## tungsten monocarbide (WC) (P-6m2, hexagonal), interstitial nitrogen diffusion, in its stable configuration N displaces C and occupies its site, at the highest-energy transition state for 3D diffusion, N coordinated by 1 C and 1 W
r²SCAN results
vibrational energy ħω of N in the fixed host (lower of two modes across the path): 65 meV
vibrational energy ħω of N in the fixed host (higher of two modes across the path): 124 meV

## titanium disilicide (TiSi2) (Cmcm, orthorhombic), nitrogen trapped by the silicon vacancy, lowest-energy Si site, N coordinated by 3 Si and 2 Ti
r²SCAN results
vibrational energy ħω of N in the fixed host (lowest of three modes): 60 meV
vibrational energy ħω of N in the fixed host (middle of three modes): 71 meV
vibrational energy ħω of N in the fixed host (highest of three modes): 83 meV